DFT results

ZnAl2S4 (zinc thioaluminate) in Fd-3m | GGA-PBE | lattice parameter a 10.09 Å; vs measured: a = 9.988 Å (α, spinel)
CuAgBr2 in P-4m2, Te incorporated on the Br sublattice, site fraction 1/16 | GGA-PBEsol | lattice parameter a 4.057 Å | c-axis lattice parameter 6.136 Å | atomic volume change ΔΩ/Ω_0 0.854 %
AlInGa2N2As2 in Pmm2, Hg incorporated on the Ga sublattice (site 1 of 4), 12.5% Hg substitution | GGA-PBEsol | lattice parameter a 3.638 Å | lattice parameter b 3.638 Å | c-axis lattice parameter 21.24 Å | ⟨d_NN⟩ (dopant site, 2-fold coordination) 2.366 Å | atomic volume change ΔΩ/Ω_0 1.679 %
TiNb2N3 in Cmcm | r2SCAN meta-GGA | lattice parameter a 2.963 Å | lattice parameter b 15.37 Å | c-axis lattice parameter 5.422 Å | mass per unit volume 7.419 g/cc | average nearest-neighbor distance ⟨d_NN⟩ 2.172 Å | shortest nearest-neighbor distance 2.153 Å
LiZnSb (lithium zinc antimonide) in Pmmn, Cd incorporated on the Li sublattice, +0.5% biaxial strain in the (100) plane, 1/8 doping | GGA-PBE | lattice parameter a 4.386 Å | lattice parameter b 4.329 Å | c-axis lattice parameter 6.815 Å | ⟨d_NN⟩ (dopant site, 9-fold coordination) 3.164 Å | atomic volume change ΔΩ/Ω_0 2.035 %
SnSi5Ge6 in P3m1 | r2SCAN meta-GGA | lattice parameter a 3.972 Å | c-axis lattice parameter 19.75 Å
CdZnSeTe in R3m | GGA-PBE | lattice parameter a 4.379 Å | c-axis lattice parameter 21.41 Å | mass per unit volume 5.384 g/cc | average nearest-neighbor distance ⟨d_NN⟩ 2.583 Å | shortest nearest-neighbor distance 2.481 Å
Pb2ZrTiO6 in P4mm | GGA-PBEsol | lattice parameter a 5.629 Å | c-axis lattice parameter 4.272 Å